First-principles data

tetragonal La$_2$CoCuC (space group P4/mmm), Ag substituting for Cu, substituted fraction x = 1/6; PBEsol; D(E) averaged from about 0.4 eV below to about 0.4 eV above E$_F$ 0.621 states/eV per atom
tetragonal BaRu$_2$AsP (space group I4mm); r2SCAN; lattice parameter along the a axis 4.090 Å; lattice constant c 12.37 Å